formula & symmetry & functional & density [g/cm³] & energy above competing phases [meV/atom] & cohesive energy [eV/atom] \\
\hline
FeAgCsTe2 & I-4m2 & r²SCAN+rVV10 & 5.90 & 64 & 3.26 \\
ThLaTe2Cl3 & P4/nmm & r²SCAN+rVV10 & 6.11 & 115 & 4.93 \\